gas-phase dissociative electron attachment e⁻ + ScPhCl2 → ScPhCl⁻ (rearranged) + Cl
functional: ωB97M-V//ωB97X-D3(BJ)
remark: not checked against measurements; spin-contaminated
thermochemical reaction threshold ΔE(0 K): 4.18 eV

fluorinated α-Al2O3(0001), with 10.2 F per nm², ligand transfer F* + SiCl(CH3)3 → Cl* + SiF(CH3)3, which hands Cl to a top Al atom (originally bonded to 2 O and 2 F), 1.37 nm² cell
functional: ωB97M-V//r2SCAN+rVV10
remark: not checked against measurements; the starting site has a lower form
ΔE of the deepest bound state found vs. the separated reactants: -1.41 eV
ΔE<sub>rxn</sub> from the most strongly bound state found to the separated products: 1.21 eV

cassiterite (SnO<sub>2</sub>), Mo<sub>Sn</sub> defect, net spin moment: 1 μB for charge +1, 2 μB for charge 0
functional: HISS
remark: such values missed their lab check
luminescence band width at 0 K for capture of a hole by the defect with charge 0: 0.60 eV

In-Zn-O in the amorphous phase (In:Zn at. ratio 1:2), O atom (neighbours Zn at 1.95 Å (which has 4 O), In at 2.09 Å (6 O), Zn at 2.18 Å (5 O), In at 2.19 Å (5 O)), melt-quench model no. 4, without defects, 1 eV smearing, energy calibration from the experimental ZnO peak position
functional: LAK with a full core hole on r2SCAN geometries
remark: such values missed their lab check; a learned potential made the glass
E<sub>onset</sub> (O K-edge, σ = 0.25 Mb): 531.47 eV
absorption-weighted mean photon energy ⟨E⟩ at the O K edge from 528 to 548 eV: 538.50 eV
energy position of peak 1 of 2 in the O K-edge X-ray absorption near-edge structure: 533.4 eV
energy position of oxygen K-edge XANES peak 2 of 2: 536.2 eV

otherwise hydrogen-terminated Si(001)-2×1 surface, reaction CH3* + H* → CH4(g) (recombinative desorption) at facing atoms of two dimer rows (Si-CH3 and Si-H), 2.36 nm² surface cell
functional: HSE06-D3(BJ)//r2SCAN+rVV10
remark: r2SCAN+rVV10 missed its lab check on barriers
barrier height ΔE‡: 3.01 eV
reverse barrier from the adsorbed products: 1.04 eV

c-BN:Sn (F-43m) with Sn_B on 3.12% of B sites, 2.7×10²¹ cm⁻³, periodically repeated neutral dopants, lattice constants fixed at the undoped r2SCAN values, no SOC
functional: HSE06 on r2SCAN geometries
remark: not checked against measurements
number of delocalised electrons contributed per dopant: 1
calculated energy gap of the pure host crystal: 5.785 eV

anatase TiO<sub>2</sub> in I4<sub>1</sub>/amd, tetragonal, Ni<sub>Ti</sub> defect, charge -1, spin 1/2, about D2d symmetry, nucleus: O with 2 Ti at 1.86 to 1.93 Å and 1 Ni at 1.98 Å, 1.98 Å from the atom with the most spin, mean of 4 alike
functional: DFT-HSE06
isotropic hyperfine parameter a for ¹⁷O: -42.3 MHz
axial component of the ¹⁷O hyperfine tensor, (A∥ − A<sub>iso</sub>)/2: -5.36 MHz
¹⁷O NQCC: -2.66 MHz
asymmetry parameter of the electric-field-gradient (EFG) tensor: 0.20
spin density integrated over the atom's Voronoi cell: 0.028 electrons
N<sub>s</sub>↑ − N<sub>s</sub>↓ in the atom's PAW sphere: 0.005 electrons

polar orthorhombic (Pca21) ZrO<sub>2</sub> with Ga on 6.25% of the cation sites and compensating vacancies on 1.56% of the O sites, on a (001) polar-phase template at 0% epitaxial strain, in its own energetically favored orientation, one Zr<sub>30</sub>Ga<sub>2</sub>O<sub>63</sub> quasirandom configuration
functional: DFT (LDA)
remark: not checked against measurements
energy referenced to the polar Pca21 film: 0.0 meV per formula unit

otherwise clean InP(111)A 2×2 surface, reaction C2H5* → C2H5(g) (desorption of a radical) at a surface In atom, nothing adsorbed on one neighboring P, simulation cell of 1.80 nm²
functional: r2SCAN+rVV10
remark: not checked against measurements
E<sub>des</sub>: 0.84 eV

gas-phase protolysis SiH(CH3)3 + CH3C(O)OH → Si(CH3)3(OC(CH3)(O)) + H2
functional: ωB97M-V//ωB97X-D3(BJ)
remark: this method missed its lab check on activation energies
enthalpy of the singlet transition state relative to the separated reactants at 298 K: 108.3 kJ/mol

aqueous [In(C2HO4)(H2O)5]²⁺, octahedral, singlet, ligand bound by 1 carboxyl O, protonated at carboxyl O; ligand, in any protonation state: oxalate
functional: B3LYP-D4/C-PCM with no outer waters
In–O(carboxyl) bond length: 2.144 angstrom
shortest In–O(water) distance: 2.194 angstrom
maximum In–O(water) bond length: 2.213 angstrom

wurtzite AlN, (Zn<sub>Al</sub> + Zn<sub>Al</sub>) complex, lowest-energy structure taken separately for each charge
functional: DFT-HSE06
remark: not checked against measurements
charge-state -1 relaxation volume, Fermi level pinned to the valence band edge: 7.8 Å3
defect relaxation volume in charge state -1 at E<sub>F</sub> = E<sub>CBM</sub>: 0.9 Å3
sensitivity of the defect formation energy to biaxial tensile strain in the (001) plane, charge state -1, electron chemical potential at the VBM: -290 meV/%
lowest slope of formation energy vs. tensile strain among defect orientations, uniaxial stress along [100], charge -1, Fermi level at the valence band maximum: -107 meV/%
upper limit over orientations of the formation energy vs. tensile strain slope, uniaxial stress along [100], charge -1, Fermi energy at the valence band edge: -101 meV/%

dissociation step CO(a) → C(a) + O(a) on Mo(110) with a pre-existing adlayer of 8.9 Cl atoms per nm², 1.12 nm² surface supercell
functional: RPBE//rev-vdW-DF2
remark: the barrier may be too high, as the path starts above the reactants' lowest state
activation barrier relative to the adsorbed reactant: 1.59 eV
ΔΔE_TS (covered − clean, each vs. gas phase): 1.79 eV

MgO in Fm-3m, cubic, (Li<sub>Mg</sub> + Ti<sub>Mg</sub>) complex, lowest-energy structure taken separately for each charge
functional: DFT-HSE06
remark: not checked against measurements
variation in defect formation energy with Fermi level at the top of the valence band, charge state +1, isotropic volume change of -1.5%: -4 meV
variation in defect formation energy with Fermi level at the top of the valence band, charge state +1, isotropic volume change of +1.5%: 2 meV
change in defect formation energy at -2% biaxial strain in the (001) plane, most favorable orientation, charge state +1, Fermi level at the VBM: -1 meV
change in defect formation energy at +2% biaxial strain in the (001) plane, most favorable orientation, charge state +1, Fermi level at the VBM: 1 meV
strain-induced shift in formation energy for the lowest-energy defect orientation, uniaxial stress along [110], -1% strain, q = +1, E<sub>F</sub> = E<sub>VBM</sub>: 20 meV
strain-induced shift in formation energy for the lowest-energy defect orientation, uniaxial stress along [110], +1% strain, q = +1, E<sub>F</sub> = E<sub>VBM</sub>: 43 meV

glassy Ga<sub>2</sub>O<sub>3</sub>, O atom (bonded to 3 Ga; 3.78 Å from the defect) at an O vacancy (charge 0; the missing O was bonded to 3 Ga; nearest metals Ga at 1.4 Å, Ga at 1.5 Å, Ga at 2.3 Å, Ga at 3.3 Å and Ga at 3.3 Å)
functional: DFT-r2SCAN
remark: not checked against measurements; a learned potential made the glass; with the core hole its sign may differ
initial-state O 1s core-level binding energy shift relative to the O average in the defect-free film: -0.85 eV
initial-state contribution to the O 1s binding energy shift, referenced to the same atom with no defect present: -0.58 eV

aminated monoclinic HfO<sub>2</sub>(001) (bridging NH<sub>2</sub>: 3.8 nm⁻², bridging OH: 3.8 nm⁻²), O atom (in C6O6W; bonded to C, and to 2 Hf of the surface) of reacted W(CO)6 (turned into C6H2NO6W (with NH2 from the slab, on Hf)), at a coverage of 0.95/nm²
functional: r2SCAN ΔSCF on r2SCAN+rVV10 geometries
remark: its lab check passed, but had no case like this; the surface is metastable, as it has a lower form; other products may be lower
O 1s core-level binding energy (CLBE, from the surface's pre-adsorption vacuum level, aligned to one measured peak): 536.34 eV
XPS chemical shift of O 1s from the substrate component: 1.63 eV
O 1s initial-state shift vs. the substrate line: 1.09 eV
O 1s XPS shift due to final-state effects, measured from the substrate's own peak: 0.54 eV